DFT results

formula; space group; case; measured; method; remark; result
C14H8Hg2I4S6; P-1, #2; +1.5% biaxial strain in the (001) plane; -; HSE06+D3; -; theoretical band gap 2.7 eV
Ga2B2N3P; P3m1, #156; -; -; r2SCAN+rVV10; -; density of states within about 0.2 eV of the Fermi level 0.127 states/eV per atom
LaPO4; I41/a; -; LaPO4 (monazite, P21/c): refractive index 1.84 (at 589 nm, greatest principal value); HSE06+BSE; doubtful; "binding energy of the lowest direct exciton 1.042 eV; energy of the lowest bright exciton 5.902 eV; refractive index at 589 nm with excitons 1.861"
Sn2Si5C; I-4, #82; +3.6% biaxial strain in the (001) plane; -; PBE0; doubtful; theoretical band gap 0.9 eV
PtNiGeSi; Pm, #6; -; -; DFT (r2SCAN); -; formation energy -0.5 eV per atom
Ta5Ni; P4/mmm, #123; -; -; EAM (force field); without LO-TO splitting; highest zone-center phonon 195 cm⁻¹
TiCoNiAl; P4/nmm, #129; -; -; MVS; -; density of states within about 0.4 eV of the Fermi level 0.756 states/eV per atom
TiSiC2; P63mc, #186; -; -; SCAN; -; formation energy -0.2 eV per atom
YTaN2O; P3221, #154; -; -; DFT (r2SCAN); -; hole mass (harmonic mean over directions) 0.712 m_e
Ta3Si5C8; P3m1, #156; -; -; MACE-MPA-0 (machine-learned potential); -; bulk modulus 180 GPa
manganese tetraboride; Pnnm, #58; +0.75% uniaxial strain along [100]; -; AM05; -; "density of states within about 0.2 eV of the Fermi level 0.212 states/eV per atom; spin polarisation near the Fermi level -9.26 %; largest spin moment on one atom 0.535 μB"
NbIrGe; P-42m, #111; -; -; DFT (PBEsol); -; "elastic constant C33 268.9 GPa; elastic constant C44 64.55 GPa; Poisson's ratio (Hill average) 0.345; longitudinal speed of sound in a polycrystal 5.026 km/s; transverse speed of sound in a polycrystal 2.447 km/s; elastic Debye temperature 312.3 K"